Calculated properties

Task: estimate the r²SCAN result for ordered In₀.₄Ga₀.₆P (space group Imm2, #44).
Answer: average electron effective mass 0.11 m₀

Q: What does optPBE-vdW give for NaKMg₂BiSb (space group Aem2, #39)?
A: The average electron effective mass is 0.08 m₀.

Q: What does GGA-PBEsol give for Cd₄GeSiO₈ (space group P2/m, #10)?
A: The average electron effective mass is 0.17 m₀.

Task: estimate the HSE result for Si₃C₄ (space group C2/m, #12) ([100], [010] shear strain component = +4.5%).
Answer: average electron effective mass 0.37 m₀

Task: estimate the r2SCAN+rVV10 result for Mo₄SSe₃Te₄ (space group Cm, #8) ([010], [100] shear strain component = +2.4%).
Answer: average electron effective mass 0.63 m₀

Q: What does rSCAN give for CsAlSe₂ (space group C2/c, #15)?
A: The average electron effective mass is 0.28 m₀.

Q: What does r²SCAN give for Ba₂Ti₂SnO₈ (space group C2/m, #12) (remark: doubtful)?
A: The average electron effective mass is 2.63 m₀.

Q: What does r²SCAN give for LuSiO (space group R3̄m, #166) ([112̄0], [11̄00] shear strain component = +3.38%)?
A: The average electron effective mass is 0.27 m₀.

Task: estimate the rVV10 result for C₁₆H₁₁ClO (space group P1, #1) (+0.75% uniaxial deformation along [010]) (remark: doubtful).
Answer: average electron effective mass 6.37 m₀

Q: What does r2SCAN+D3(BJ) give for C₂N₂O₆S₂ (space group C2/c, #15) (at p = 4.5 GPa)?
A: The average electron effective mass is 2.86 m₀.

Task: estimate the GGA-PBEsol result for Mg₃HfSe₂Br₆ (space group P2₁/c, #14) (remark: doubtful).
Answer: average electron effective mass 1.06 m₀

Task: estimate the HSE result for RbLaSe₂ (space group R3̄m, #166).
Answer: average electron effective mass 0.55 m₀

Task: estimate the r²SCAN result for Cs₂SnBrCl₃I₂ (space group Amm2, #38).
Answer: average electron effective mass 0.44 m₀

Q: What does N12 give for InGa₅P₂As₄ (space group P3m1, #156) (remark: doubtful: the gap is so narrow that the bands may be inverted)?
A: The average electron effective mass is 0.18 m₀.

Q: What does r²SCAN give for Zn2SSe (space group R3m) (at 4.5 GPa)?
A: The average electron effective mass is 0.18 m₀.

Task: estimate the r2SCAN+rVV10 result for C₁₆H₁₄IN₃Te₂ (space group P1, #1) (remark: doubtful: the cell isn't fully relaxed).
Answer: average electron effective mass 3.23 m₀

Task: estimate the r2SCAN+D3(BJ) result for ordered W₀.₂₅Mo₀.₇₅Se₂ (space group P6̄m2, #187) ((0001) biaxial strain, ε = -3%).
Answer: average electron effective mass 0.48 m₀

Task: estimate the GGA-PBEsol result for CsNa₂Sb (space group R3̄m, #166).
Answer: average electron effective mass 0.09 m₀

Q: What does WC give for Na₂AgF₃ (space group P3̄m1, #164)?
A: The average electron effective mass is 0.69 m₀.

Task: estimate the WC result for NaLiHfF₆ (space group P312, #149) (remark: doubtful).
Answer: average electron effective mass 4.95 m₀

Task: estimate the r2SCAN+D3(BJ) result for C₁₀H₈ (space group P2₁/c, #14).
Answer: average electron effective mass 3.47 m₀

Task: estimate the rev-vdW-DF2 result for CB₄Cl₆O (space group R3m, #160).
Answer: average electron effective mass 3.28 m₀

Task: estimate the r2SCAN+D3(BJ) result for C₆H₁₀Cl₄N₄Pt (space group P1̄, #2) (at p = 1.5 GPa).
Answer: average electron effective mass 2.63 m₀

Q: What does HSE06+D3 give for CH4N2S (space group Pmc21)?
A: The average electron effective mass is 1.95 m₀.